| crystal | symmetry | system | theory | remark | result |
|---|---|---|---|---|---|
| m-HfO₂(001) between two Ti₃AlC(001) contacts | - | Ti atom (bonded to 1 C at 2.08 Å, 4 Al at 2.77 to 2.92 Å and 4 Ti at 2.88 to 2.98 Å; 3.3 Å from the defect's centre; 4.1 Å into the electrode from the electrode's outer plane) at Cl on C's site (0.8 Å into the electrode from the electrode's outer plane) in a stack | r2SCAN ΔSCF | atoms' shifts narrowly missed their lab check; one small model of the interface; includes a wider rearrangement of the stack; the stack's own moments are left out | core-level Ti 2p3/2 binding energy (from the Fermi level, calibrated to one measured line) 454.06 eV; core-level Ti 2p binding-energy shift (relative to the mean line inside the electrode without the defect) -0.12 eV |
| transition state for H penetration into the Mo(100) surface | - | 1.3 × 10¹⁴ H atoms/cm², between the preferred adsorption site and the preferred site up to 2.15 Å below the surface | rev-vdW-DF2 | - | largest displacement of a host atom 0.34 Å; strain energy of the host lattice 0.33 eV |
| interstitial H near the SiO₂/Si(001) interface | - | 0.5 Å on the Si side of interface 1, coordinated by 2 Si at charge +1 and by 1 Si at charge -1 | HSE06 | one site in one model | net spin moment (charge state 0) 1 μB; length of the H atom's shortest bond, to Si (charge state 0) 1.486 Å; intrinsic atomic orbital (IAO) charge of the H atom (charge state 0) -0.08 e; largest Hirshfeld spin of one atom, on Si (charge state 0) 0.48 μB |
| GaP (F-43m) at 6.25% Sn occupancy of the Ga site (1.5×10²¹ Sn atoms per cm³) | - | non-SOC calculation, ordered array of neutral impurities, host at its undoped r2SCAN lattice constants | TASK on r2SCAN geometries | not checked against measurements | shift of the valence band edge on doping (aligned at the host's cores) -0.063 eV; spectral weight kept by the valence band edge 99 %; share of the valence band edge on Sn 1.5 %; shift of the conduction band edge on doping (aligned at the host's cores) -0.203 eV; spectral weight kept by the conduction band edge 80 %; share of the conduction band edge on Sn 13 % |
| SiO₂(101) (α-cristobalite, 4.9 single silanols/nm²) | - | band of the bend of OH bonded to Si (mixed with the Si-O stretch of OH bonded to Si; motion of the slab's own bonds; 2 modes per cell) at the reacting site before the step O-H* + Mo(NtBu)2(NMe2)2 → O-Mo(NtBu)2(NMe2)* + HNMe2, 1.6 nm² supercell | r2SCAN+rVV10 | not checked against measurements | infrared intensity (per cell, field normal to the surface) 2.3 km/mol |
| anatase cell of 16 TiO₂ units with 1 La and 1 P occupying Ti positions | - | lowest-energy configuration found, zero stress, space group P1, axes of the ideal anatase cell with a ≤ b | LDA | not checked against measurements; the cell is polar, so this may be a frozen ferroelectric's response; includes local shifts around the defects | ionic polarization from formal charges 7.0 μC/cm² |
| α-alumina | No. 167 | Pt atom occupying an Al lattice site, charge -1, spin 1, about C3 symmetry, nucleus: Al with 6 O at 1.84 to 2.01 Å, 2.81 Å from the atom with the most spin, mean of 3 alike | PBEsol on HSE06 geometries | the isotropic part lacks core polarization | isotropic ²⁷Al hyperfine coupling a -3.12 MHz; axial ²⁷Al hyperfine coupling b (A∥ = a + 2b) 0.62 MHz |
| wurtzite AlN with In on 16.7% of the cation sites and Y on 16.7% of the cation sites | - | stress-free, one quasi-random Al32In8Y8N48 cell, uniform polarization reversal through the layered hexagonal structure | r2SCAN+rVV10 | this method missed its lab check; real films switch at far lower fields | intrinsic coercive field from the path's steepest slope (forward) 27.9 MV/cm; intrinsic coercive field from the path's steepest slope (backward) 28.5 MV/cm |